First-principles data

gas-phase dissociative ionization e⁻ + BF3(NCMe) → BF3⁺ + MeCN + 2 e⁻, NCMe: acetonitrile / B2GP-PLYP-D3(BJ)//ωB97X-D3(BJ) (remark: not checked against measurements) / Eth (thermochemical, 0 K) 15.75 eV
gas-phase ion-pair formation e⁻ + SnH2(NMe2) → SnH(NMe2)⁺ + H⁻ + e⁻ / r2SCAN-D4//ωB97X-D3(BJ) (remark: not checked against measurements) / Eth (thermochemical, 0 K) 8.52 eV
the gas-phase dissociative ionization e⁻ + VOBr2 → VBr2⁺ + O + 2 e⁻ / CCSD(T)//ωB97X-D3(BJ) (remark: not checked against measurements; some of this molecule's thresholds have a large triples correction) / Eth (thermochemical, 0 K) 14.93 eV
gas-phase dissociative ionization e⁻ + InH2(NEtMe) → InH2 + NEtMe⁺ (rearranged) + 2 e⁻ / PBE0-D3(BJ)//ωB97X-D3(BJ) (remark: not checked against measurements) / Eth (thermochemical, 0 K) 7.81 eV